r2SCAN gives RuVAs (space group Pnma) a n(As 4p) per atom summed over filled states of 3.6 and an occupied As 4p band center relative to the Fermi level of -5.00 eV.
r2SCAN predicts that OsTh2Si3 (space group Fmmm) has a n(Si 3p) per atom summed over filled states of 2.7 and an occupied Si 3p band center relative to the Fermi level of -3.53 eV.
r2SCAN predicts that Co7Er2B3 (space group P6/mmm) has a mass per unit volume of 9.53 g/cm^3.
r2SCAN+rVV10 gives ZnSrNa2Sb2 (space group Pmc21) a ΔE_hull of 0.0 meV atom⁻¹, a cohesive energy of 2.64 eV atom⁻¹, a mass per unit volume of 4.45 g/cm^3 and a DFT+SOC formation energy of -0.724 eV atom⁻¹.